The etch step (*O)2Si(OH)2 + H2O(g) + H2O(g) → (*O)Si(OH)3 + *OH + H2O(g) (H2O breaking the Si-O back bond, with a second H2O as the proton's relay) on α-quartz SiO2(0001) with 9.7 geminal silanols per nm² (1.44 nm² cell) was studied in HSE06-D3(BJ)//r2SCAN+rVV10 with a CCSD(T) cluster correction (remark: not checked against measurements), where its E_coads (both molecules before reaction, negative when bound) equals -1.03 eV, its E_rxn (non-interacting products minus non-interacting reactants) equals 0.96 eV and its reaction energy from separated reactants to adsorbed products equals 0.40 eV.